Simulation summary

[DFT-HSE06] Ga vacancy near the pseudomorphic In0.5Ga0.5As/InP(001) interface, 2.3 Å from the interface 1 plane, in In0.5Ga0.5As, coordinated to 4 As (remark: one site in one model; a metastable level; the defect moves or rebonds away from this site; this method missed its lab check): trap energy E_T − E_v in In0.5Ga0.5As band-edge reference, vertical transition +3 → +2 = 0.71 eV, E_rel (q: +3 → +2, after the vertical transition) = 0.54 eV, mass-weighted structural difference between the equilibrium geometries in charge states +3 and +2 = 12.0 amu^½ Å